Calculated properties

Substitutional As on the Si site (As(Si)) (site 5 of 5) in Ni2PtCoSi5 in P3m1 (1 in 20) was studied in DFT-HSE06, where its density of states within about 0.4 eV of the Fermi energy equals 0.268 states/eV per atom.
Neutral H at an interstitial site (H(i)) in AlCuNiPt in Pmmm (32-atom cell) was studied in DFT-r2SCAN, where its density of states within about 0.4 eV of the Fermi energy equals 0.264 states/eV per atom.